DFT results

- WNiRbCl6 (space group P312): r2SCAN+U+rVV10 E_f -1.33 eV atom⁻¹
- IrCa3Si (space group Pmc21): PBE E_f -0.36 eV atom⁻¹